Calculated properties

Compound & Symmetry & Method & Result \\
\hline
Sr$_2$N & R-3m & optB86b-vdW, for its lowest face & surface formation energy per unit area 0.43 J/m2; electron work function 3.32 eV \\
In$_4$Hg$_2$O$_2$SeS$_4$Cl$_2$ & Pm & r2SCAN+rVV10, for its lowest face & surface formation energy per unit area 0.11 J/m2 \\